With HSE06 + spin-orbit coupling, we obtain for electrons as charge carriers in tetragonal Y2Ti2O5Se2 [I4/mmm, tetragonal] a thermoelectric power at 900 K and a carrier density of 1e+18 cm⁻³ of -634 μV/K, a thermoelectric power at 900 K and a carrier density of 1e+19 cm⁻³ of -464 μV/K, a thermoelectric power at 900 K and a carrier density of 1e+20 cm⁻³ of -266 μV/K and a thermoelectric power at 900 K and a carrier density of 1e+21 cm⁻³ of -84 μV/K. Calculations on tetragonal Ba3Ta2O7 [I4/mmm, tetragonal] with r2SCAN meta-GGA yield a phonon band center of 282 cm-1, a Debye temperature θ_D from the average phonon frequency of 540 K, a largest gap in the phonon spectrum of 51 cm-1, a zero-point vibrational energy (ZPVE) of 52.4 meV/atom and a specific isochoric heat capacity c_v at T = 298 K of 0.282 J/g·K. With r2SCAN meta-GGA, we obtain for PbZrO3 [I4/mcm] a bulk modulus of 163 GPa. Experimentally, PbZrO3 (orthorhombic perovskite, Pbam) has a bulk modulus of 154 GPa. Calculations on monoclinic La2ScGaO6 [P2_1/c, monoclinic] (at a temperature of 300 K) with r2SCAN meta-GGA yield a lattice thermal conductivity κ_L in the a direction of 5.2 W/m·K, a lattice thermal conductivity κ_l in the b direction of 4.0 W/m·K and a κ_L along c of 5.1 W/m·K. With r2SCAN meta-GGA, we obtain for tetragonal SrAgTeF [P4/nmm, tetragonal] a percent expansion of the a axis for 1% volume expansion of 0.24 and a linear strain along c (%) per 1% increase in volume of 0.51. With HSE06 + spin-orbit coupling, we obtain for electrons as charge carriers in monoclinic C6H4Cu2N4S2 [P2_1/c, monoclinic] a thermoelectric power at 600 K and a carrier density of 1e+18 cm⁻³ of -757 μV/K, a thermoelectric power at 600 K and a carrier density of 1e+19 cm⁻³ of -558 μV/K, a thermoelectric power at 600 K and a carrier density of 1e+20 cm⁻³ of -359 μV/K and a thermoelectric power at 600 K and a carrier density of 1e+21 cm⁻³ of -154 μV/K. Calculations on trigonal SrTiIrO6 [P312, trigonal] with r2SCAN meta-GGA yield a vibrational contribution to the free energy at 50 K of 65 meV/atom, a vibrational contribution to the free energy at 100 K of 63 meV/atom, a vibrational contribution to the free energy at 200 K of 53 meV/atom, a vibrational contribution to the free energy at 298 K of 34 meV/atom, a vibrational contribution to the free energy at 600 K of -57 meV/atom and a vibrational contribution to the free energy at 1000 K of -233 meV/atom. Calculations on Sb2Se2S [R3m] with r2SCAN+rVV10 (remark: has imaginary modes; without LO-TO splitting) yield a highest Γ-point phonon frequency of 257 cm-1. With r2SCAN meta-GGA, we obtain for monoclinic TlBSe3 [Cc, monoclinic] a highest transverse thin-film piezoelectric coefficient e_31,f of 0.70 C m⁻² and an energy harvesting figure of merit in the optimum orientation of 2.1 GPa. With r2SCAN meta-GGA, we obtain for GaOF [P41212] a specific isochoric heat capacity c_v at T = 298 K of 0.547 J/g·K. With r2SCAN+U, we obtain for MgCo2V2O8 [C2/m] (at 600 K) a frequency at which the normalised accumulated lattice thermal conductivity for 100 nm crystallites reaches 50% of 92 cm-1 and a frequency at which the normalised accumulated lattice thermal conductivity for 100 nm crystallites reaches 90% of 338 cm-1. Calculations on monoclinic Li2TeO3 [C2/c, monoclinic] with r2SCAN+rVV10 yield a mean onsite force constant of the lithium atoms of 81 N/m, a mean onsite force constant of the tellurium atoms of 547 N/m and a mean onsite force constant of the oxygen atoms of 220 N/m. Calculations on orthorhombic Ba3As4 [Fdd2, orthorhombic] with r2SCAN+rVV10 and r2SCAN yield an electron Fröhlich coupling constant of 1.19, a polaron binding energy E_pol (electron) of 20 meV, an e⁻ polaron eff. mass of 0.84 m₀, a Fröhlich electron-phonon coupling parameter for holes of 1.30, a polaron binding energy for holes of 22 meV and a polaron-renormalized hole effective mass of 1.1 m₀. With r2SCAN + spin-orbit coupling, we obtain for hexagonal LaPdSb [P6_3/mmc, hexagonal] (remark: The undoped crystal's own electrons and holes change the coefficient by 10 μV/K or more up to 10²⁰ per cm³ at 300 K, up to 10²⁰ at 600 K and up to 10²⁰ at 900 K, and the second set's often at heavier doping and lower temperature too. Those values, of which some even have their sign reversed, hang on the overlap, and on giving electrons and holes the same relaxation time. HSE06 gives these bands no gap) an undoped electrical conductivity over relaxation time along the a axis at 300 K of 32 ×10¹⁸ per Ω m s, an undoped electrical conductivity over relaxation time along the a axis at 600 K of 43 ×10¹⁸ per Ω m s, an undoped electrical conductivity over relaxation time along the a axis at 900 K of 54 ×10¹⁸ per Ω m s, a relaxation-time-normalized electrical conductivity of the undoped crystal parallel to the c axis at 300 K of 8.2 ×10¹⁸ per Ω m s, a relaxation-time-normalized electrical conductivity of the undoped crystal parallel to the c axis at 600 K of 12 ×10¹⁸ per Ω m s and a relaxation-time-normalized electrical conductivity of the undoped crystal parallel to the c axis at 900 K of 16 ×10¹⁸ per Ω m s. Calculations on triclinic Na2Ni(SeO4)2·2H2O [P-1, triclinic] with r2SCAN+U yield a net magnetic moment μ of 0.00 μ_B/atom. Calculations on electrons as charge carriers in monoclinic Zn3Se2S [Cc, monoclinic] with r2SCAN + spin-orbit coupling yield a thermoelectric power at 900 K and a carrier density of 1e+18 cm⁻³ of -397 μV/K, a thermoelectric power at 900 K and a carrier density of 1e+19 cm⁻³ of -209 μV/K and a thermoelectric power at 900 K and a carrier density of 1e+20 cm⁻³ of -73 μV/K.